Computed values

formula, symmetry, method, volume [Å³ per atom]
Zr3Ti3N4, #8, PET-OMat-S (machine-learned potential), 13.2